With LDA, we obtain for a bilayer of PtSSe (Se-Pt-S from the bottom) on PtSSe (S-Pt-Se from the bottom) sliding from AbC AcB to AbC BaC stacking (atomic planes listed from the bottom, A/B/C for anions and a/b/c for cations) (remark: not checked against measurements) a monolayer C11^2D of 80.2 N/m and a monolayer C12^2D of 21.8 N/m.